We ran ωB97M-V//ωB97X-D3(BJ) on the gas-phase ion-pair formation e⁻ + ZnCl(OH) → Zn(OH)⁺ + Cl⁻ + e⁻ (remark: not checked against measurements) and found that its minimum energy thermochemically required for the reaction at 0 K is 9.56 eV.

When the reaction Ru(cymene)(chd)* → Ru(cyclo[C(CH(CH3)2)CHCHC(CH2)CHCH])(chd)* + H* on Ru(0001) (chd: 1,3-cyclohexadiene, cymene: p-cymene) is calculated with harmonic transition-state theory on r2SCAN+rVV10//rev-vdW-DF2 (remark: the same calculation in rev-vdW-DF2 missed its lab check on barriers), the decadic logarithm of the forward rate coefficient in s⁻¹ at 200 °C is 10.3, the decadic logarithm of the forward rate coefficient in s⁻¹ at 300 °C is 10.8, the decadic logarithm of the forward rate coefficient in s⁻¹ at 400 °C is 11.2, the lg(k_rev/s⁻¹) at 300 °C, site-normalised, unit coverages is -17.5 and the log10 of the reactive sticking coefficient at 300 °C is 0.0.

We ran hybrid DFT (HSE06) on a vanadium substitutional in diamond (carbon) (global-minimum configuration found for each charge state) and found that its (−/0) defect level above the top of the valence band is 3.02 eV, its pressure derivative of the (0/-1) level position above the valence-band maximum is 3 meV/GPa and its pressure coefficient of E_C − ε(0/-1) is 2 meV/GPa.

We ran PBEsol on r2SCAN geometries on Co diffusion by exchange with a vacancy in titanium carbosilicide (space group P6_3/mmc, hexagonal) (occupying the Si lattice site, associated with a missing Si atom) (remark: not checked against measurements; a lower path may be missing; activation energies built on it missed their lab check) and found that its barrier to migration parallel to the (001) plane is 0.89 eV and its highest transition-state energy among the impurity hops, referenced to the ground-state impurity–vacancy complex is 0.55 eV.

When NH2 adsorbed on Al/Ni-terminated NiAl(110) is calculated with rev-vdW-DF2 (remark: this method missed its lab check), the ΔE_form (ref. NH3(g) and H2(g)) is -0.45 eV.

We ran LAK + Boltzmann transport with a constant mean free path on CaGaSn (space group P6_3/mmc, hexagonal) (DFT-r2SCAN optimised crystal structure) (remark: the same calculation in r2SCAN missed its lab check; a component's sign depends on the scattering that is assumed) and found that its ordinary low-field Hall coefficient R_H for B ∥ a at 295 K (negative for electrons) is -51.1 ×10⁻¹⁰ m³/C, its low-field ordinary Hall coeff. (295 K, B ∥ c, n-type negative) is -48.3 ×10⁻¹⁰ m³/C and its orientation-averaged normal Hall coefficient at 295 K (low field, negative for n-type conduction) is -50.2 ×10⁻¹⁰ m³/C.

We ran r2SCAN-D4/SMD//B3LYP-D4 with no outer waters on the reaction [VO2(OH)2]⁻ + H3PO4 ⇌ [VO2(H2PO4)(OH)]⁻ + H2O in aqueous solution (ligand, in any protonation state: phosphate) (remark: not checked against measurements, and ωB97M-V/SMD's mean absolute error on binding constants is 8.1 log units) and found that its log10(K_eq) at T = 25 °C is 4.3.

We ran DFT (LDA) on polar orthorhombic Hf0.25Zr0.75O2 (space group 29) with cation-site Ba at 6.25% and compensating O vacancies on 3.12% of the O sublattice (zero stress, one Zr23Hf7Ba2O62 special quasirandom structure (SQS)) (remark: not checked against measurements) and found that its lattice parameter a is 5.248 angstrom, its b-axis lattice parameter is 5.001 angstrom and its lattice parameter c is 5.080 angstrom.

We ran ωB97M-V/SMD//B3LYP-D4 on the aqueous cleavage of the B-O bond of [B(OH)F2-OSiH3]⁻ (a cluster model of borosilicate glass) by HF (3 further explicit waters, etchant at 1 mol/L, dissociative path) (remark: this method missed its lab check) and found that its electronic energy change on forming the reactant complex from the isolated reactants is -39.6 kJ/mol, its electronic energy of the first transition state relative to the separated reactants (B-O breaks and H transfer) is 17.1 kJ/mol, its electronic energy of the intermediate relative to the separated reactants (with the bond broken and nothing in its place) is 16.2 kJ/mol and its electronic energy of the exit-channel complex relative to the separated-reactant asymptote is -55.9 kJ/mol.

When the aqueous oxidation of the Si-Si bond of Si(OH)-Si under the dimer of a nine-atom cage cut from Si(100) and capped with H (a cluster model of silicon) by HO2⁻ (stepwise oxidative pathway, 1 M etchant, 3 added explicit waters) is calculated with r2SCAN-D4/SMD//B3LYP-D4 (remark: this method missed its lab check), the largest free energy barrier at 25 °C measured from the reactants or any preceding minimum is 34.3 kJ/mol and the log10(k_Eyring/s⁻¹) per bond at 25 °C with 1 mol/L etchant is 6.8.

We ran r2SCAN-D4//ωB97X-D3(BJ) on the gas-phase dissociative ionization e⁻ + ZrCl4(SMe2) → ZrCl4 + Me2S⁺ + 2 e⁻ (remark: not checked against measurements) and found that its minimum energy thermochemically required for the reaction at 0 K is 9.12 eV.

We ran ωB97M-V without VV10//ωB97X-D3(BJ) on gaseous Sn(OtBu)2 (name: bis(tert-butoxo)tin) (remark: not checked against measurements) and found that its mean static electronic polarizability volume α′ is 22.3 Å³.

When the ligand transfer F* + AlCl(CH3)2 → Cl* + AlF(CH3)2, which hands Cl to a top Hf atom (originally bonded to 6 F) on (100) surface of HfF4 (surface area of 1.52 nm² per cell) is calculated with ωB97M-V//r2SCAN+rVV10 (remark: r2SCAN+rVV10 missed its lab check on barriers; a higher saddle may lie on the way; a lower path may exist), the activation barrier relative to the adsorbed state is 0.23 eV, the transition-state energy relative to the separated reactants is -1.59 eV, the reverse barrier height referenced to the adsorbed products is 0.21 eV and the overall barrier including desorption (largest rise from any state to a later one) is 1.82 eV.

We ran binary-encounter-Bethe (BEB) theory on Hartree-Fock orbitals with an ωB97M-V threshold on gaseous HfF(NMe2)2 (name: bis(dimethylamido)fluorohafnium) (remark: not checked against measurements; Hartree-Fock's electronic state may differ from DFT's) and found that its peak electron-impact TICS is 20.4 Å² and its position of the maximum in the electron ionisation cross-section is 78 eV.

When a pair of neutral Nb and Lu atoms in vacuum (lowest state identified, atoms colliding head-on, vs. initial relative kinetic energy) is calculated with scalar-relativistic MP2 (remark: not checked against measurements), the minimum approach distance at an energy of 30 eV is 1.391 angstrom.

We ran CCSD(T)//ωB97X-D3(BJ) on the process SiCl4(g) + e⁻ → SiCl3(g) + Cl⁺(g) + 2e⁻ (remark: not checked against measurements) and found that its minimum energy thermochemically required for the reaction at 0 K is 17.59 eV.

We ran PBEsol on r2SCAN geometries on interstitial O (3.3 Å into the electrode from the electrode's outer plane; nearest its centre are O at 0.0 Å, Ta at 2.0 Å and Ta at 2.0 Å) in a stack of amorphous Al2O3 film with TaN(001) top and bottom electrodes and 4.8 × 10¹⁴ cm⁻² of extra oxygen (remark: atoms' shifts narrowly missed their lab check; one small model of the interface; the stack has a lower, rebuilt form; includes a wider rearrangement of the stack) and found that its initial-state N 1s XPS shift produced by the defect at a single atomic site 3.6 Å from its center is 0.10 eV.

We ran HSE06 (relaxed in HSE06) on oxygen vacancy in 5:1:3 amorphous In-Ga-Zn oxide (In:Ga:Zn cation ratio) (number of atoms: 168, sample index: 1, Fermi level: CBM, reference: ½O2) (remark: a learned potential made the glass; not checked against measurements; corrected for the glass's own relaxation) and found that its formation energy at the most stable site in charge state +2 is 1.48 eV and its formation energy at the most stable site in charge state 0 is 2.24 eV.

We ran DFT-PBEsol on Si–vacancy pair on the Ni sublattice in nickel monosilicide (space group Pnma, orthorhombic) (remark: the same calculation in r2SCAN missed its lab check on diffusion in compounds) and found that its defect formation energy (effective), E_f^eff, for the on-stoichiometry crystal at 300 °C is 3.45 eV.

We ran r2SCAN+rVV10 on wurtzite AlN with Ca on 12.5% of the cation sites and Sn on 12.5% of the cation sites (stress-free, one quasi-random Al36Ca6Sn6N48 cell, single domain) (remark: not checked against measurements) and found that its C11 is 310 GPa, its C12 is 128 GPa, its C13 is 106 GPa, its C33 is 286 GPa and its C44 is 91 GPa.

When Ru migration by the interstitial mechanism in monoclinic HfO2 (space group P21/c) (path: the lowest for long-range travel within one plane, charge +1) is calculated with DFT (r2SCAN) (remark: the supercell may bias an open shell's anisotropy; not checked against measurements), the strain derivative of the migration barrier for biaxial strain in the (001) plane (tensile positive) is 73 meV/% and the slope of the hopping barrier versus tensile strain for uniaxial loading along [100] is -96 meV/%.

We ran hybrid DFT (HSE06) on polar orthorhombic (Pca21) HfO2 with Ce on 9.38% of the cation sites (zero external stress, one Hf29Ce3O64 SQS supercell, one domain, index 1 for the long axis and 3 for the polar axis, pointing along P relative to fluorite) (remark: not checked against measurements) and found that its piezo coefficient d33 is -2.0 pm/V, its piezo coefficient d31 is -4.0 pm/V, its piezo coefficient d32 is -1.3 pm/V, its piezo coefficient d15 is -3.5 pm/V, its piezo coefficient d24 is 5.9 pm/V and its effective piezoelectric coefficient d33,f of a clamped film along c is -3.51 pm/V.

When a pair of neutral Cd and Cs atoms in vacuum (lowest state identified, atoms colliding head-on, vs. initial relative kinetic energy) is calculated with scalar-relativistic ωB97M-V (remark: not checked against measurements), the minimum approach distance at an energy of 1000 eV is 0.735 angstrom and the minimum approach distance at an energy of 3000 eV is 0.530 angstrom.

We ran ωB97M-V//r2SCAN+rVV10 on acetylacetone (enol) adsorbed on hydroxylated bixbyite In2O3(111), with 3.4 bridging OH per nm² (0.56 intact molecules per nm²) (remark: not checked against measurements; at best metastable, as a reacted form is lower in r2SCAN+rVV10; a bond of the surface opens) and found that its adsorption energy E_ads (negative = exothermic) is -1.45 eV.

When a Ga atom (neighbours O at 1.78, 1.82, 1.88 and 1.88 Å; nearest metal Ga at 2.98 Å; 4.59 Å from the defect) at an O vacancy (charge +1; the missing O was bonded to 2 Ga and 1 Zn; nearest metals Ga at 1.9 Å, Ga at 1.9 Å, Zn at 2.6 Å, Ga at 3.1 Å and Ga at 3.3 Å) in amorphous Ga-Zn mixed oxide with a molar Ga-to-Zn ratio of 5:1 is calculated with LAK on r2SCAN geometries (remark: a learned potential made the glass; this form is never the stable one in HSE06), the atomic s spin population ρ_s in the PAW sphere is 0.003 electrons, the p component of the local spin magnetization in the PAW sphere is 0.005 electrons and the spin-up minus spin-down d occupation in the atom's PAW sphere is 0.001 electrons.

We ran r2SCAN+rVV10 on SiMe2Cl2 adsorbed on bare Si(100), with buckled dimers (p(2×2)) (coverage 0.85 per nm², intact) (remark: this method missed its lab check; at best metastable, as a reacted form is lower in r2SCAN+rVV10) and found that its adsorption energy E_ads (negative = exothermic) is -0.60 eV.

When a vacancy of Zr in monoclinic ZrO2 (space group P21/c) (charge -3, spin 1/2, about C1 symmetry, nucleus: O with 4 Zr at 2.18 to 2.30 Å and 1 O at 2.20 Å, 2.2 Å from the atom with the most spin) is calculated with hybrid DFT (HSE06) (remark: this charge is never the stable one), the a_iso(¹⁷O) is -57.7 MHz, the axial component of the ¹⁷O hyperfine tensor, (A∥ − A_iso)/2 is -33.6 MHz, the ¹⁷O NQCC is -2.93 MHz, the η is 0.13, the spin-up minus spin-down electron count in the atom's Voronoi cell is 0.200 electrons and the s contribution to the site's PAW-sphere spin magnetisation is 0.008 electrons.

We ran HSE06 on r2SCAN geometries on an In atom (neighbours O at 2.02, 2.09, 2.10, 2.19 and 2.29 Å; nearest metal In at 3.22 Å; 2.44 Å from the defect) at an O vacancy (charge +2; the missing O was bonded to 1 In and 2 Ga; nearest metals Ga at 2.1 Å, In at 2.4 Å, Ga at 2.6 Å, In at 3.3 Å and In at 3.3 Å) in amorphous In-Ga mixed oxide with a molar In-to-Ga ratio of 2:1 (remark: such values missed their lab check, which had only other elements; a learned potential made the glass) and found that its nuclear quadrupole interaction constant C_Q(¹¹⁵In) is -330 MHz and its quadrupole asymmetry parameter η is 0.51.

When SiF4 adsorbed on bare rutile-phase TiO2(110) (0.87 intact molecules per nm²) is calculated with ωB97M-V//r2SCAN+rVV10 (remark: not checked against measurements; depends on the slab's thickness; at best metastable, as a reacted form is lower in r2SCAN+rVV10), the adsorption energy E_ads (negative = exothermic) is -0.69 eV.

When NiAs-type IrSn is calculated with RPBE + Boltzmann transport (remark: the same calculation in r2SCAN missed its lab check), the λ_a at 295 K, electron mean free path from (ρλ)_a/ρ_ph,a is 11.9 nm, the EMFP at 295 K, ∥ c (ρλ product / phonon-limited resistivity) is 7.87 nm, the a-axis electron mean free path at 295 K (current-weighted average) is 12.3 nm and the c-axis electron mean free path at 295 K (current-weighted average) is 9.76 nm.

When the gas-phase dissociative ionization e⁻ + furan → C4H3O⁺ (SMILES [c]1ccoc1) + H + 2 e⁻ is calculated with CCSD(T)//ωB97X-D3(BJ), the minimum energy thermochemically required for the reaction at 0 K is 14.12 eV.

We ran RPBE + transition-state theory with r2SCAN vibrations on V_Al on the Al-terminated D0_22 Al3V(101) surface (most stable bulk-truncated termination) (remark: the same calculation in r2SCAN missed its lab check on pure metals' adatoms; a lower form of the defect may exist; this ideal face wouldn't be stable in equilibrium) and found that its log10 of the defect diffusion coefficient in cm²/s at 300 °C perpendicular to [010] is -8.8, its log10 of the surface-layer thickness–diffusivity product for mass transport (δD, cm^3 s^-1), 100 °C, across [010], at exact stoichiometry is -25.4, its log10 of the surface-layer thickness–diffusivity product for mass transport (δD, cm^3 s^-1), 300 °C, across [010], at exact stoichiometry is -19.7 and its log10 of the surface-layer thickness–diffusivity product for mass transport (δD, cm^3 s^-1), 400 °C, across [010], at exact stoichiometry is -18.2.